DFT results

Formula	Case	Method	Remark	Result
the reaction Si2H6* → SiH3SiH2* + H* on Si-terminated Mo3Si(110) precovered with 5.9 I per nm²	1.35 nm² cell	RPBE//rev-vdW-DF2	getting through the layer probably has a higher barrier; it binds differently on the clean surface	change in apparent activation energy relative to the clean surface, both measured from the gas phase 1.95 eV
perovskite cell of 8 SrZrO3 units with co-substitution of 1 Zr by Ga and 1 O by F	lowest-energy config. found, stress = 0, SG P1, pseudocubic a ≤ b ≤ c	PBEsol on r²SCAN+rVV10 geometries	not checked against measurements	average Born effective charge of Sr along the a axis 2.50 e; average Born dynamical charge of Sr along b 2.51 e; average Born effective charge of Sr along the c axis 2.49 e; average Born effective charge of Zr along the a axis 5.84 e; average Born dynamical charge of Zr along b 5.82 e; average Born effective charge of Zr along the c axis 5.70 e
H atom transfer from adsorbed CH3CCHCCH to the Al-terminated NiAl(100) surface, leaving CH2CCHCCH*	-	rev-vdW-DF2	not checked against measurements	surface reaction energy ΔE, each adsorbate in its own cell -0.02 eV
HfO2/SiO2 on Si0.5Ge0.5(001) strained to Si	Si atom (bonded to 4 Si at 2.35 to 2.37 Å; 2.8 Å from the defect's centre; 7.4 Å into the Si0.5Ge0.5 from the Si0.5Ge0.5/SiO2 interface at the channel's upper face) at interstitial H (charge -1; 7.2 Å into the Si0.5Ge0.5 from the Si0.5Ge0.5/SiO2 interface at the channel's upper face) in a stack	r²SCAN ΔSCF on HSE06 geometries	atoms' shifts narrowly missed their lab check; one small model of the interface; the alloy is an ordered stand-in; the frozen core made Si's shifts 12% too large in test molecules	Si 2p core-level shift (CLS) referenced to the same atom in the defect-free cell -0.27 eV
(100) surface of TiN, initially bare, where 1.4 N per nm² are each replaced by 3 F	recoil ejection of TiF2 from the surface, E_kick = 9.158 eV away from the surface along its normal, on TiF2 as a whole incl. bridging ligands, single run, 4 Ti-N and 4 F-Ti anchoring bonds, Ti 1.79 Å below the topmost atom, 0.71 nm² cell, 0 K	r²SCAN molecular dynamics	-	magnetisation integrated within the TiF2 group's atomic spheres at t = 13.09 fs 0.00 μB; magnetisation integrated within the TiF2 group's atomic spheres at t = 23.87 fs 0.70 μB; magnetisation integrated within the TiF2 group's atomic spheres at t = 40.28 fs 1.00 μB; magnetisation integrated within the TiF2 group's atomic spheres at t = 59.06 fs 1.28 μB; magnetisation integrated within the TiF2 group's atomic spheres at t = 81.52 fs 1.43 μB; magnetisation integrated within the TiF2 group's atomic spheres at t = 106.78 fs 1.40 μB
[Au(SO4)2]³⁻(aq)	linear, singlet, ligand bound by 2 sulfuryl O; ligand, in any protonation state: sulfate	B3LYP-D4/C-PCM with no outer waters	-	bond length from Au to the sulfuryl O of the ligand 2.040 Å
reaction Ru(Me-amd)2(CO)2* → Ru(CH3NC(CH3)NCH2)(Me-amd)(CO)2* + H* on Ru/Si-terminated CsCl-type RuSi(110)	Me-amd: N,N'-dimethylacetamidinate	RPBE//rev-vdW-DF2	this method puts whole depositions too far uphill	surface reaction energy ΔE, each adsorbate in its own cell -0.57 eV
HfO2/SiO2 on (001) Si0.75Ge0.25 coherently strained to silicon	Ge atom (bonded to 3 Si at 2.41 to 2.44 Å; 2.0 Å from the defect's centre; 7.5 Å into the Si0.75Ge0.25 from the Si0.75Ge0.25/SiO2 interface at the channel's lower face) at a Si vacancy (charge -2; 7.3 Å into the Si0.75Ge0.25 from the Si0.75Ge0.25/SiO2 interface at the channel's upper face) in a stack	HSE	one small model of the interface; the alloy is an ordered stand-in; an unsure alignment	IAO atomic charge of germanium in the electronic ground state -0.29 e
GeH2(GeH3)-GeH3 + HF reaction in water (Ge-Ge cleavage, Ge cluster model)	no further explicit waters, etchant at 1 mol/L, direct path with no adduct	r²SCAN-D4/SMD//B3LYP-D4	this method missed its lab check	reactant-complex free energy at 25 °C, referenced to the free reactants 20.1 kJ/mol; transition-state Gibbs energy measured from the separated reactants, for formation of the Ge-F bond, breaking of the Ge-Ge bond and transfer of H, 25 °C 183.1 kJ/mol; ΔGPC relative to isolated reactants (T = 25 °C) 3.5 kJ/mol
amorphous In-Ga-Zn oxide (In:Ga:Zn = 1:1:2)	In atom (with a share of the trapped electrons; neighbours O at 2.17, 2.18, 2.50 and 2.53 Å; nearest metal Zn at 2.66 Å; 1.79 Å from the defect) at an O vacancy holding one H (charge -1; as H on metal; the missing O was bonded to 1 In and 3 Zn; nearest metals Zn at 1.7 Å, In at 1.8 Å, Zn at 2.2 Å, Zn at 2.5 Å and Zn at 3.5 Å)	HSE06 on r²SCAN geometries	such values missed their lab check, which had only other elements; a learned potential made the glass; it may ionize in a larger cell; metals trap two of the electrons, and in HSE06 such forms are almost never as stable as charge +1; the sign means little, as η is near 1	QCC C_Q for In-115 276 MHz; quadrupolar asymmetry 0.97
the reaction H2O2* → OOH* + H* on Ir(111) precovered with 2.5 Me-amd per nm²	1.61 nm² cell, Me-amd: N,N'-dimethylacetamidinate	r²SCAN+rVV10//rev-vdW-DF2	not checked against measurements; an adsorbed state may be short-lived	surface reaction energy ΔE, each adsorbate in its own cell -0.25 eV
reaction TiI4* + H* -> TiI3* + HI* on aluminum-terminated Al3Ti(110) precovered with 17.1 H/nm²	cell cross-section 1.4 nm^2	optB88-vdW//rev-vdW-DF2	the same calculation in rev-vdW-DF2 missed its lab check on clean surfaces' barriers; the surface itself rearranges; the layer rearranges into a higher form than its reference, and a lower one may exist; an adsorbed state may be short-lived; it may split as it lands; close to its periodic image, so may depend on the cell's size; the search may have missed a lower arrangement of the layer	activation energy relative to the separately adsorbed reactants 1.42 eV
bond-breaking step HCOOH* → COOH* + hydrogen adatom on rhodium (111) with a preadsorbed PF3 density of 3.0 nm⁻²	cell cross-section 1.01 nm^2	RPBE//rev-vdW-DF2	not checked against measurements	surface reaction energy ΔE, each adsorbate in its own cell -0.41 eV
A-La2O3	native O interstitial paired with Y on the La site (O_i–Y_La), charge -1, spin 1/2, about Cs symmetry, nucleus: O with 4 La at 2.28 to 2.44 Å and 1 O at 2.51 Å, 2.51 Å from the atom with the most spin	HSE	this charge is never the stable one	atomic p spin population ρp (PAW sphere) 0.021 electrons
second transition state in the aqueous oxidation of the Si-H bond of Si(SiH3)2(OH)-H (a cluster model of silicon) by H2O2 with F⁻	3 further explicit waters, etchant at 1 mol/L, its parts already together, multistep oxidation; at this point: H-O forms, Si-H breaks, O-O breaks and H transfer	B3LYP-D4/C-PCM	-	internuclear distance of the scissile Si–H bond to the leaving group 1.606 Å; magnitude of the imaginary frequency ν‡ 639 cm⁻¹
amorphous In-Ga-Zn-O (In:Ga:Zn = 2:1:3)	Zn atom (bonded to 3 O; to 4 O without the defect; 2.77 Å from the defect) at an O vacancy (charge +2; the missing O was bonded to 1 Ga and 2 Zn; nearest metals Zn at 2.0 Å, Ga at 2.4 Å, Zn at 2.7 Å, Zn at 2.8 Å and Ga at 3.3 Å)	HSE06 on r²SCAN geometries	such values missed their lab check; a learned potential made the glass; includes a lasting rearrangement of the glass	⁶⁷Zn NMR quadrupolar coupling parameter C_Q 47.6 MHz